Calculated properties

[SCAN+rVV10] tetragonal Cs5AuO2Se (P4/mmm): volume = 36.7 Å³/atom
[DFT (PBEsol)] tetragonal Co2FeB2 (P4/mbm): volume = 8.2 Å³/atom
[SevenNet-0 (machine-learned potential)] tetragonal ordered Ga0.4Al0.6N (I4/mmm): volume = 8.8 Å³/atom
[PET-OMat-S (machine-learned potential)] monoclinic ordered Mg0.6Zn0.4Se0.2Te0.1S0.7 (Pm): volume = 23.6 Å³/atom